Simulation summary

[DFT (LDA)] Al₀.₇₅Sc₀.₂₅N (wurtzite), Mg content 2.08% and Hf content 2.08% of cation sites, unstressed single-domain crystal, disorder represented by a single Al₃₄Sc₁₂HfMgN₄₈ quasirandom cell (remark: not checked against measurements): piezoelectric constant e33 = 2.52 C/m2, piezoelectric constant e31 = -0.77 C/m2, piezoelectric constant e15 = -0.30 C/m2, e31,f = -2.32 C/m2
[PBEsol ΔSCF on r2SCAN+rVV10 geometries] adsorbate-free W(110), surface W atom (bonded to 10 W, and to C of the adsorbate; level with the adsorbate-free surface's top heavy atom) beside the adsorbed product of the step SiMe3* → SiMe2* + Me* (earlier: SiMe3(NMe2) dissociates at its bond to NMe2), θ = 0.88 nm⁻² (remark: its lab check passed, but had no case like this; the product may have lower forms): BE(W 4f7/2) relative to the Fermi edge with single-line experimental calibration = 31.20 eV, W 4f7/2 core-level shift with respect to the substrate line = -0.19 eV
[optB88-vdW//r2SCAN+rVV10] Mo(110), with half a layer of O in threefold hollows (2×1), reaction SiMe3(NMe2) → C5H14NSi* + H* (by C-H scission, on the surface's metal atoms; SiMe3(NMe2) = (dimethylamino)trimethylsilane), 1.12 nm² cell (remark: not checked against measurements): energy of the adsorbed products relative to the separated reactants, with surface annealing = -0.61 eV
[r2SCAN with a full core hole] amorphous phase of In-Ga-Zn-O with 4:1:1 cation stoichiometry, O atom (neighbours Ga at 1.86 Å (which has 4 O), Zn at 2.03 Å (4 O), Zn at 2.07 Å (4 O), In at 2.30 Å (4 O); 2.62 Å from the defect) at an O vacancy (charge 0; the missing O was bonded to 1 In, 1 Ga and 2 Zn; nearest metals Ga at 1.6 Å, In at 1.7 Å, Zn at 2.4 Å, Zn at 2.5 Å and Zn at 3.5 Å), broadening of 1 eV, energy axis shifted so the ZnO peak matches experiment (remark: such values missed their lab check; a learned potential made the glass): rising-edge energy at 0.25 Mb in the O K-edge absorption spectrum = 532.29 eV, O K-edge XAS centroid (528–548 eV) = 538.43 eV, O K-edge XAS peak position (1st of 2 peaks) = 533.9 eV, O K-edge NEXAFS peak energy (2nd peak out of 2) = 535.8 eV
[DFT (r2SCAN)] GaAs:Se (F-43m, N_Se = 8.1×10²⁰ cm⁻³, 3.7% of As sites), periodic dopants in charge state q = 0, undoped lattice parameters from r2SCAN, w/o SOC (remark: not checked against measurements): height of the Fermi level above the conduction band bottom for rigid-band doping of the pure crystal to the same free-electron density = 0.783 eV, rigid-band density of states at the Fermi level of the undoped host at the same electron concentration = 3.8e+21 per eV per cm³
[PBE0-D3(BJ)] gas-phase reaction Sn(NEt2)2 → SnH(NEt2) + EtN=CHMe (remark: not checked against measurements): reaction enthalpy ΔH_r at T = 298 K = 107.4 kJ/mol, ΔS_rxn at 298 K and 1 bar = 196 J/(mol K)
[r2SCAN-D4/SMD//B3LYP-D4 with no outer waters] aqueous equilibrium [AuI2]⁻ + I⁻ ⇌ [AuI3]²⁻ (remark: the same calculation in ωB97M-V/SMD missed its lab check; the method's mean absolute error on like measurements is 8.8 log units): log10 of the complex formation constant at 25 °C = -5.7
[rev-vdW-DF2] reaction RuCp2* → Ru(Cp)* + (Cp)* on Ru(10-15) (remark: this method puts whole depositions too far uphill): ΔE_rxn (species adsorbed separately) = -1.80 eV
[DD-RSH-CAM] Al₇BN₈ in Cm, monoclinic, Mgᵢ defect, ordered alloy (remark: a lower state may be missing; the guest may have taken a host atom's site; the carriers may be the host's own; a charge may not be stable; this method missed its lab check on levels): zero-phonon transition energy for hole capture by the q = +1 defect = 3.58 eV, lattice relaxation energy for hole capture by the +1 charge state = 1.51 eV, emission peak energy for radiative hole capture in charge state +1 = 2.07 eV, PL band width W(300 K) for hole capture by the +1 state = 0.86 eV
[ωB97M-V/C-PCM//B3LYP-D4] splitting of the Si–H bond of the silicon-mimicking cluster SiH(SiH₃)₂-H by a water molecule with HF assisting in aqueous media, 3 additional explicit H₂O, etchant at 1 mol L⁻¹, associative reaction path (remark: this method missed its lab check; the change with temperature is unreliable): log10 of the reaction rate per bond in 1/s from the Eyring equation at 80 °C with 1 M etchant = -11.5
[detailed balance with unit sticking on RPBE//rev-vdW-DF2] HN(CH₃)₂(ads) on TaSi₂(10-12) with Si termination (remark: the same calculation in rev-vdW-DF2 missed its lab check on binding energies): desorption rate constant at 200 °C, log10(k/s⁻¹) = 12.6, desorption rate constant at 300 °C, log10(k/s⁻¹) = 13.2, desorption rate constant at 400 °C, log10(k/s⁻¹) = 13.7
[DFT (r2SCAN)] interstitial H segregated to the (101)[010] STGB of the θ phase CuAl₂, one segregated atom for every 0.92 nm² of boundary (remark: not checked against measurements; a lower structure of the clean boundary exists): E_seg at the most stable site, relative to a bulk CuAl₂ interstitial site (negative = bound) = -0.14 eV
[DFT (r2SCAN)] Al on the Si site at the (011) twin boundary in C54 TiSi₂, occupying the Si site 2.0 Å away from the GB plane, solute areal density 1/(1.13 nm²), shortest axis a, longest axis c (remark: not checked against measurements): ΔE_seg from a substitutional site in bulk TiSi₂ (negative = attractive) = 0.01 eV
[ωB97M-V/SMD//B3LYP-D4] the second intermediate in the aqueous cleavage of the Si-O bond of Si(OH)3-OHf(OH)3 (a cluster model of a silicate of Hf) by HF with H3O⁺, 3 further explicit waters, etchant at 1 mol/L, its parts already together, associative path; at this point: adduct: bond order (Wiberg) of the Si–O linkage to the departing fragment = 0.44, intrinsic atomic orbital (IAO) charge on the Si center = 1.93 e, leaving-oxygen IAO charge = -0.81 e, Si-F Wiberg bond order (new bond) = 0.51
[HSE06 ΔSCF on r2SCAN+rVV10 geometries] α-cristobalite SiO₂(101) surface with 4.9 single silanol groups per nm², F atom (in ClF2; bonded to Cl; F-Cl 1.77 Å) of reacted ClF3 (split into ClF2HO (with OH from the slab, with no bond to the surface) and F (on Si)), θ = 0.61 nm⁻² (remark: its lab check passed, but had no case like this; other products may be lower): binding energy E_b of the fluorine 1s level with respect to the vacuum level of the surface without adsorbates (calibrated to one measured line) = 689.63 eV
[rev-vdW-DF2] reaction Rh(MeCp)(chd)(g) + 5/4 HCHO(g) → Rh(s) + 2 C6H6(g) + 5/4 CO(g) + 11/4 H2(g), chd: 1,3-cyclohexadiene (remark: this method missed its lab check, putting depositions too far uphill): electronic energy of reaction = 0.16 eV, ΔG_rxn (200 °C, each gas at 1 bar) = -2.67 eV, ΔG_rxn (300 °C, each gas at 1 bar) = -3.14 eV, ΔG_rxn (400 °C, each gas at 1 bar) = -3.62 eV